Computed values

With DFT-PBEsol, we obtain for Au(Pb) in β-lead dioxide (1/8 substitution) a substitutional energy of 2.98 eV.
Calculations on a sheet of Nb2TiSe6 (space group C2/m) (2 layers) with DFT (LDA) yield a WF of 5.32 eV.